First-principles data

rev-vdW-DF2 + harmonic transition-state theory predicts that inward diffusion of O at the Al/Sc-terminated Al3Sc(111) surface (1.1 O atoms/nm², from its most stable site up to 2.15 Å deep to that 2.15 to 4.3 Å deep) (remark: not checked against measurements) has a common logarithm of the first-order rate constant (s⁻¹) at 200 °C of 8.2, a common logarithm of the first-order rate constant (s⁻¹) at 300 °C of 9.0 and a common logarithm of the first-order rate constant (s⁻¹) at 400 °C of 9.6.
r²SCAN on r²SCAN+rVV10 geometries predicts that a freestanding Hf₀.₅Zr₀.₅O₂ membrane with (010) faces and 12 cation layers, derived from the monoclinic P21/c polymorph (Hf and Zr in alternate planes, bare) (remark: not checked against measurements) has a surface energy per unit area (mean of both faces) of 1.49 J/m2, a ΔE vs. bulk monoclinic (P21/c) of 205.3 meV per cation and an unsigned vacuum potential jump ΔV_vac between opposite faces of 0.08 eV.
DFT-HSE06 predicts that interstitial H in a stack of monoclinic HfO₂(010) between TiN(001) electrodes with 7.5 extra O per nm² (6.6 Å from the electrode's outer plane at interface 1, in the monoclinic HfO2, 9.4×10¹³ per cm²) (remark: one site in one model) has a charge state adopted at the electrode's Fermi energy of 1 e, an electron transfer to the electrode from the defect (QTAIM/Bader), number of electrons of 0.38, a shortest bond length of the H atom, to O of 0.970 Å and a Bader charge of the H atom of 0.59 e.
rev-vdW-DF2 predicts that the reaction cyclo[CCCCH(O)CH]* → CCHCH(O)CC* on Ru(10-15) has a stretched C–C distance of the dissociating bond in the transition state of 1.76 Å, an imaginary frequency of the transition state (magnitude, rigid slab) of 369 cm⁻¹, a net QTAIM charge on the adsorbate in the transition state of -1.54 e and a ZPE correction to the forward barrier of -0.03 eV.
harmonic transition-state theory on rev-vdW-DF2 gives the reaction MoCp2(NH)* → MoCp2* + NH* on Mo/N-terminated β-Mo2N(001) (remark: this method missed its lab check on barriers; the barrier may be far too high, as the path may not begin at the reactant's lowest pose) a log10 of the reverse rate constant in s⁻¹ at 300 °C, per site at unit coverages of 3.3.
DFT-r2SCAN predicts that an O atom (bonded to 2 Ga and 2 Zn; 3.21 Å from the defect) at an O vacancy (charge 0; the missing O was bonded to 1 In, 1 Ga and 2 Zn; nearest metals Ga at 1.4 Å, Zn at 1.4 Å, In at 2.5 Å, Zn at 2.7 Å and Zn at 3.4 Å) in a-InGaZnO (In:Ga:Zn = 1:3:2) (remark: such values missed their lab check; a learned potential made the glass) has a C_Q(¹⁷O) of -2.63 MHz and an EFG asymmetry parameter η of 0.17.
DFT-r2SCAN gives silicon(IV) oxide (P3₁21) (α-quartz structure, in uniaxial strain normal to (10-10), lateral lattice held) an elastic strain energy per atom under a tensile strain of 1.2% of 0.4 meV atom⁻¹, an elastic strain energy per atom under a tensile strain of 3% of 2.8 meV atom⁻¹, an elastic strain energy per atom under a tensile strain of 6% of 11.4 meV atom⁻¹, an elastic strain energy per atom under a tensile strain of 7.5% of 18.7 meV atom⁻¹, an elastic strain energy per atom under a tensile strain of 9% of 29.0 meV atom⁻¹ and an elastic strain energy per atom under a tensile strain of 12% of 59.4 meV atom⁻¹.
LAK ΔSCF on r²SCAN geometries predicts that a Ga atom (with a share of the trapped electrons; neighbours O at 1.88, 1.89 and 1.90 Å; nearest metal Ga at 2.57 Å; 1.6 Å from the defect) at an O vacancy (charge 0; the missing O was bonded to 2 Ga and 2 Zn; nearest metals Ga at 1.5 Å, Ga at 1.6 Å, Zn at 2.5 Å, Zn at 3.3 Å and Zn at 3.6 Å) in low-density non-crystalline InGaZnO₄ (mass density 5.24 g/cm³) (remark: not checked against measurements; a learned potential made the glass) has a Ga 2p chemical shift in binding energy, referenced to the average of all Ga sites in the defect-free film of -0.37 eV.
r²SCAN+rVV10 gives the reaction B-O + NH3 → B-NH2 + H-O of one molecule with one B-O bond in BSG oxide with a 4:15 B-to-Si atomic ratio (simulation cell Si₃₀B₈O₇₂) (at one 1.36 Å bond picked as typical, with the attacked B bonded to 3 O, and the leaving O to 1 B and 1 Si at an angle of 125° to the bond, at the transition state) (remark: the glass is a bond-switching model) an imaginary frequency (rest of the glass fixed) of 910 cm⁻¹, a distance of the departing oxygen atom from the attacked boron atom of 1.74 Å, an interatomic distance from the attacked B center to the N of the reacting molecule of 1.54 Å, an interatomic distance between the reacting molecule's N and the migrating H of 1.43 Å and a r(leaving O···transferred H) of 1.13 Å.
r²SCAN+rVV10 predicts that zincblende Ga₀.₇₅Sc₀.₂₅N with 25% Al cation substitution (stress-free, one quasi-random Ga24Sc12Al12N48 cell) has a Q_Bader(Ga), mean of 1.62 e, a Q_Bader(Sc), mean of 1.88 e, a Q_Bader(Al), mean of 2.49 e and a Q_Bader(N), mean of -1.90 e.
DFT-r2SCAN gives Gd- and F-doped o-ZrO₂ (Pca2₁), Gd on 3.12% of cation sites and F on 1.56% of anion sites (stress-free, one quasi-random Zr31GdO63F cell, single domain, axis 1 the long one and 3 along the polarization as counted from fluorite) (remark: not checked against measurements) an elastic modulus C44 of 84 GPa, an elastic modulus C55 of 81 GPa and an elastic modulus C66 of 117 GPa.
ωB97X-D3(BJ) gives gaseous GeMe3(NHMe) (name: trimethyl(methylamino)germane) a distance from the Ge centre to the nearest ligand C atom of 1.947 Å, a maximum centre-to-ligand Ge–C distance of 1.957 Å, a Ge–N interatomic distance of 1.849 Å, a smallest C–Ge–C valence angle of 109 °, a max. bond angle C-Ge-C of 112 ° and a smallest ∠(C–Ge–N) of 106 °.